* gas-phase reaction IF5 → IF4 + F: a collision-limit estimate on PBE0-D3(BJ) (remark: not checked against measurements) log10 of an upper bound on the high-pressure rate constant in s⁻¹ (200 °C) -22.1, log10 of an upper bound on the high-pressure rate constant in s⁻¹ (300 °C) -15.1, log10 of an upper bound on the high-pressure rate constant in s⁻¹ (400 °C) -10.2
* gas-phase reaction Co(SiCl3)(CO)4 → Co(SiCl3)(CO)3 + CO: a collision-limit estimate on CCSD(T)//PBE0-D3(BJ) (remark: not checked against measurements; a ground state's spin is unsure; a large T1 diagnostic) log10 of an upper bound on the high-pressure rate constant in s⁻¹ (200 °C) 2.3, log10 of an upper bound on the high-pressure rate constant in s⁻¹ (300 °C) 5.1, log10 of an upper bound on the high-pressure rate constant in s⁻¹ (400 °C) 7.1
* gas-phase reaction CrO2 → CrO + O: a collision-limit estimate on ωB97M(2)//PBE0-D3(BJ) (remark: not checked against measurements) log10 of an upper bound on the high-pressure rate constant in s⁻¹ (200 °C) -45.2, log10 of an upper bound on the high-pressure rate constant in s⁻¹ (300 °C) -34.4, log10 of an upper bound on the high-pressure rate constant in s⁻¹ (400 °C) -26.8
* gas-phase reaction [Hf(vinyl)4]2 → 2 Hf(vinyl)4: a collision-limit estimate on ωB97M-V//PBE0-D3(BJ) (remark: not checked against measurements; at the collision or kT/h limit) log10 of an upper bound on the high-pressure rate constant in s⁻¹ (200 °C) 13.0
* gas-phase reaction Y(OAc)3 → Y(OAc)2 + OAc: a collision-limit estimate on ωB97M-V//PBE0-D3(BJ) (remark: not checked against measurements; the functionals disagree widely) log10 of an upper bound on the high-pressure rate constant in s⁻¹ (200 °C) -47.5, log10 of an upper bound on the high-pressure rate constant in s⁻¹ (300 °C) -35.7, log10 of an upper bound on the high-pressure rate constant in s⁻¹ (400 °C) -27.5
* gas-phase reaction ZnCl(NMe2) → Zn(NMe2) + Cl: a collision-limit estimate on ωB97M(2)//PBE0-D3(BJ) (remark: not checked against measurements) log10 of an upper bound on the high-pressure rate constant in s⁻¹ (200 °C) -32.4, log10 of an upper bound on the high-pressure rate constant in s⁻¹ (300 °C) -23.7, log10 of an upper bound on the high-pressure rate constant in s⁻¹ (400 °C) -17.6
* gas-phase reaction Mn(SiH3)(CO)5 → Mn(SiH3)(CO)4 + CO: a collision-limit estimate on ωB97M-V//PBE0-D3(BJ) (remark: not checked against measurements) log10 of an upper bound on the high-pressure rate constant in s⁻¹ (200 °C) -1.0, log10 of an upper bound on the high-pressure rate constant in s⁻¹ (300 °C) 2.3, log10 of an upper bound on the high-pressure rate constant in s⁻¹ (400 °C) 4.6
* the gas-phase reaction Ga(NEt2) → Ga + NEt2: a collision-limit estimate on ωB97M-V//PBE0-D3(BJ) (remark: not checked against measurements) log10 of an upper bound on the high-pressure rate constant in s⁻¹ (200 °C) -15.8, log10 of an upper bound on the high-pressure rate constant in s⁻¹ (300 °C) -10.1, log10 of an upper bound on the high-pressure rate constant in s⁻¹ (400 °C) -6.1
* the gas-phase reaction Mo(C6H6)2 → Mo(C6H6) + C6H6: a collision-limit estimate on r2SCAN-D4//PBE0-D3(BJ) (remark: not checked against measurements) log10 of an upper bound on the high-pressure rate constant in s⁻¹ (200 °C) -18.7, log10 of an upper bound on the high-pressure rate constant in s⁻¹ (300 °C) -12.1, log10 of an upper bound on the high-pressure rate constant in s⁻¹ (400 °C) -7.5
* gas-phase reaction GeH2Br2 → GeHBr2 + H: a collision-limit estimate on r2SCAN-D4//PBE0-D3(BJ) (remark: not checked against measurements) log10 of an upper bound on the high-pressure rate constant in s⁻¹ (200 °C) -17.5, log10 of an upper bound on the high-pressure rate constant in s⁻¹ (300 °C) -11.5, log10 of an upper bound on the high-pressure rate constant in s⁻¹ (400 °C) -7.2
* gas-phase reaction InBr3(NMe3) → InBr3 + NMe3: a collision-limit estimate on ωB97M(2)//PBE0-D3(BJ) (remark: not checked against measurements) log10 of an upper bound on the high-pressure rate constant in s⁻¹ (200 °C) 2.6, log10 of an upper bound on the high-pressure rate constant in s⁻¹ (300 °C) 5.4, log10 of an upper bound on the high-pressure rate constant in s⁻¹ (400 °C) 7.4
* gas-phase reaction Ga(OSiMe3)3 → Ga(OSiMe3)2 + OSiMe3: a collision-limit estimate on CCSD(T)//PBE0-D3(BJ) (remark: not checked against measurements) log10 of an upper bound on the high-pressure rate constant in s⁻¹ (200 °C) -30.1, log10 of an upper bound on the high-pressure rate constant in s⁻¹ (300 °C) -21.1, log10 of an upper bound on the high-pressure rate constant in s⁻¹ (400 °C) -14.8